Crystal, Symmetry, Functional, Remark, "E_mix (ref. SrCaNCl and SrZnNCl, both R3m) [meV atom⁻¹]"
Sr3Ca2ZnN3Cl3, "Cm, No. 8", HSE06, doubtful: it includes the strain energy of another functional's geometry, -52.21